First-principles data

formula & space group & system & functional & remark & result \\
\hline
Ge$_{2}$SiN$_{4}$ & No. 9 & +2.4% shear strain between [100] and [010] & GGA-PBE & - & strain-induced change in total energy 3.182 meV per atom; τ 3.866 GPa \\
Hf$_{2}$P & No. 189 & -3% biaxial strain in the (0001) plane & r²SCAN & - & strain-induced change in total energy 30.86 meV per atom; mean in-plane normal stress in the tension-positive convention -9.733 GPa \\
SbNbN$_{2}$Cl$_{2}$ & No. 160 & +4.5% shear strain between [1-100] and [0001] & PBE+D3(BJ) & - & strain-induced change in total energy 1.286 meV per atom; τ 0.554 GPa \\
SnGe$_{3}$S$_{2}$Se$_{2}$ & No. 6 & +2.4% biaxial strain in the (001) plane, other dimensions held & optB88-vdW & - & strain-induced change in total energy 7.183 meV per atom; mean in-plane normal stress in the tension-positive convention 1.804 GPa \\
Bi$_{4}$NO$_{4}$Br & No. 12 & -4.5% uniaxial strain along [010] & GGA-PBE & - & strain-induced change in total energy 14.88 meV per atom; uniaxial stress (tension positive) -5.418 GPa \\
AgCuCr$_{2}$Se$_{4}$ & No. 8 & +2% biaxial strain in the (001) plane & MACE-MPA-0 (machine-learned potential) & - & strain-induced change in total energy 5.242 meV per atom; mean in-plane normal stress in the tension-positive convention 2.014 GPa \\
PdGeO$_{2}$ & No. 166 & -2.4% biaxial strain in the (0001) plane & GGA-PBEsol & doubtful & strain-induced change in total energy 8.360 meV per atom \\
Cs2SiF6 & Fm-3m & +2% uniaxial strain along [111] & r2SCAN+D3(BJ) & - & strain-induced change in total energy 0.484 meV per atom; uniaxial stress (tension positive) 0.402 GPa \\